Calculated properties

We ran r²SCAN on the point defect La$_\text{Sc}$ in Sc$_2$PBi (space group R-3m, no. 166) (1 in 14) and found that its density of electronic states g(E) within roughly 0.4 eV on either side of the Fermi level is 0.347 states/eV per atom. We ran r²SCAN on Mg$_3$RhPt$_2$In$_3$ (space group P31m, no. 157) and found that its density of electronic states g(E) within roughly 0.4 eV on either side of the Fermi level is 0.411 states/eV per atom. We ran HSE06 on RhNi$_3$Si$_2$ (space group Pmc2$_1$, no. 26) and found that its density of electronic states g(E) within roughly 0.4 eV on either side of the Fermi level is 0.195 states/eV per atom. When a neutral Fe interstitial in ThFe2Si2 (space group I4/mmm) (25-atom cell) is calculated with PBEsol, the density of electronic states g(E) within roughly 0.4 eV on either side of the Fermi level is 0.716 states/eV per atom. We ran rVV10 on HfTaSe$_2$Te$_2$ (space group P2/m, no. 10) and found that its density of electronic states g(E) within roughly 0.4 eV on either side of the Fermi level is 0.454 states/eV per atom. When the point defect V$_\text{Cu}^{×}$ in Hf$_3$Cu$_2$Zn$_3$ (space group P-62m, no. 189) (24-atom cell) is calculated with HSE06, the density of electronic states g(E) within roughly 0.4 eV on either side of the Fermi level is 0.641 states/eV per atom. We ran HSE06 on the point defect V$_\text{N}^{×}$ in Ti$_6$CN$_2$O$_3$ (space group P-1, no. 2) (36-atom cell) and found that its density of electronic states g(E) within roughly 0.4 eV on either side of the Fermi level is 0.357 states/eV per atom. We ran PBEsol on the point defect Ag$_\text{Zn}$ in RuRhZnSn (space group F-43m, no. 216) (1 in 8) and found that its density of electronic states g(E) within roughly 0.4 eV on either side of the Fermi level is 0.437 states/eV per atom. When Ta$_4$V$_9$ (space group R-3m, no. 166) is calculated with r²SCAN, the density of electronic states g(E) within roughly 0.4 eV on either side of the Fermi level is 1.086 states/eV per atom. When the point defect Ge$_\text{Ru}^{×}$ in Ru$_4$Zn$_2$GaGe (space group P4/mmm, no. 123) (32-atom cell) is calculated with MS1, the density of electronic states g(E) within roughly 0.4 eV on either side of the Fermi level is 0.792 states/eV per atom. We ran HSE06 on ZrTaCo2Ni2 (space group Imm2) (remark: doubtful: the average over energy may be far from the value at the Fermi level itself, and can even change the other way) and found that its density of electronic states g(E) within roughly 0.4 eV on either side of the Fermi level is 0.557 states/eV per atom. We ran vdW-DF2 on I substituting for Te in V2Te (space group P4/nmm) (1 in 8) and found that its density of electronic states g(E) within roughly 0.4 eV on either side of the Fermi level is 0.986 states/eV per atom. We ran HSE06 on the point defect V$_\text{Ti}^{×}$ in ZrTi$_2$Fe$_3$ (space group P4/mmm, no. 123) (54-atom cell) (remark: doubtful) and found that its density of electronic states g(E) within roughly 0.4 eV on either side of the Fermi level is 0.175 states/eV per atom. We ran r²SCAN on ruthenium trioxide (RuO$_3$) (space group P6$_3$22, no. 182) and found that its density of electronic states g(E) within roughly 0.4 eV on either side of the Fermi level is 0.434 states/eV per atom. When paramontroseite vanadium dioxide is calculated with MS-B86bl, the density of electronic states g(E) within roughly 0.4 eV on either side of the Fermi level is 0.379 states/eV per atom, the spin polarisation near the Fermi level is 99.92 % and the highest spin moment of any atom is 1.098 Bohr magnetons. We ran PBEsol on Ti$_3$Ni$_2$Si$_4$ (space group C2/m, no. 12) and found that its density of electronic states g(E) within roughly 0.4 eV on either side of the Fermi level is 0.507 states/eV per atom. We ran LDA on the point defect Rh$_\text{Ti}$ in Ti$_2$AlC MAX phase (space group P6$_3$/mmc, no. 194) (1 in 16) and found that its density of electronic states g(E) within roughly 0.4 eV on either side of the Fermi level is 0.489 states/eV per atom. We ran HSE12 on the point defect Si$_\text{i}^{×}$ in Pt$_7$ZnSi$_2$ (space group I4/mmm, no. 139) (30-atom cell) and found that its density of electronic states g(E) within roughly 0.4 eV on either side of the Fermi level is 0.246 states/eV per atom. When a neutral La interstitial in La2YPt2 (space group P4/mbm) (30-atom cell) is calculated with PBEsol, the density of electronic states g(E) within roughly 0.4 eV on either side of the Fermi level is 0.900 states/eV per atom. When corundum-type V2O3 (space group R-3c) is calculated with r2SCAN+rVV10, the density of electronic states g(E) within roughly 0.4 eV on either side of the Fermi level is 0.471 states/eV per atom, the spin polarisation near the Fermi level is 99.04 % and the highest spin moment of any atom is 1.657 Bohr magnetons. Experiment gives it an ordered moment of 1.2 μB (for V). We ran optB86b-vdW on V$_4$Cr$_3$Ir (space group P4/mmm, no. 123) and found that its density of electronic states g(E) within roughly 0.4 eV on either side of the Fermi level is 0.643 states/eV per atom. We ran HSE06 on CsHfTe$_2$ (space group R3m, no. 160) and found that its density of electronic states g(E) within roughly 0.4 eV on either side of the Fermi level is 0.407 states/eV per atom. When V$_3$Pd$_2$ (space group I4/mmm, no. 139) is calculated with PBEsol, the density of electronic states g(E) within roughly 0.4 eV on either side of the Fermi level is 0.889 states/eV per atom. We ran r²SCAN on the point defect Ru$_\text{Nb}$ in niobium subcarbide (Nb$_2$C) (space group P-3m1, no. 164) (1 in 18) and found that its density of electronic states g(E) within roughly 0.4 eV on either side of the Fermi level is 0.440 states/eV per atom. When the point defect Si$_\text{Cu}^{×}$ (12-fold site) in ScCu$_6$Si$_2$ (space group P4/mmm, no. 123) (36-atom cell) is calculated with SG4, the density of electronic states g(E) within roughly 0.4 eV on either side of the Fermi level is 0.327 states/eV per atom. We ran vdW-DF3-opt2 on the point defect S$_\text{N}$ (site 5 of 6) in Hf$_3$Zr$_2$TaN$_6$ (space group P3m1, no. 156) (1 in 24) and found that its density of electronic states g(E) within roughly 0.4 eV on either side of the Fermi level is 0.289 states/eV per atom. We ran MS-PBEl on the point defect Si$_\text{Ga}$ in PtAuGa$_2$ (space group P-3m1, no. 164) (5.56% Si) and found that its density of electronic states g(E) within roughly 0.4 eV on either side of the Fermi level is 0.350 states/eV per atom. When CaZrIr4Si4 (space group P4/mmm) is calculated with PBEsol, the density of electronic states g(E) within roughly 0.4 eV on either side of the Fermi level is 0.308 states/eV per atom. When the point defect Cu$_\text{Pt}$ in fluorite-type PtSn$_2$ (1 in 8) is calculated with PBEsol, the density of electronic states g(E) within roughly 0.4 eV on either side of the Fermi level is 0.370 states/eV per atom. We ran r2SCAN+D3(BJ)+SOC on a neutral Y-on-Al antisite in MgY2Al (space group P4/mmm) (32-atom cell) and found that its density of electronic states g(E) within roughly 0.4 eV on either side of the Fermi level is 0.793 states/eV per atom. When Ir$_6$CoGa$_5$ (space group Immm, no. 71) is calculated with HSE06, the density of electronic states g(E) within roughly 0.4 eV on either side of the Fermi level is 0.112 states/eV per atom, the spin polarisation near the Fermi level is 10.52 % and the highest spin moment of any atom is 2.339 Bohr magnetons. We ran rev-vdW-DF2 on SnMoPtSe$_6$ (space group Cm, no. 8) and found that its density of electronic states g(E) within roughly 0.4 eV on either side of the Fermi level is 0.483 states/eV per atom.